{"formula": "hexagonal Hf4InGaC2", "sg": "No. 187", "xc": "SevenNet-0 (machine-learned potential)", "remark": "without LO-TO splitting", "highest zone-center phonon frequency [cm-1]": 503}
{"formula": "Zn6SeTe5", "sg": "P-4m2", "xc": "PBEsol", "remark": "doubtful", "static dielectric constant": 11.5}